When TiZnLi₂O₄ in P2₁ is calculated with r²SCAN, the theoretical least direct gap is 4.90 eV.
When YZn2 in P6/mmm is calculated with r²SCAN, the density is 6.09 g/cm³, the cohesive energy is 2.80 eV/atom and the states at Fermi level is 0.55 per eV per atom.